Simulation summary

Within rev-vdW-DF2, atomic Si adsorbed on Mo(321) is found to have a shortest Si–Mo bond length between adsorbate and surface of 2.51 angstrom.